DFT results

RPBE run on interstitial O at the asymmetric 31° grain boundary (-5 -3 4)/(-3 2 1) in θ-CuAl2, site ranked 63 of 88 from the most stable by a learned potential, 0.91 solute atoms per nm² (remark: not checked against measurements) finished: segregation energy from its most stable site in bulk CuAl2 (negative if bound) = 1.06 eV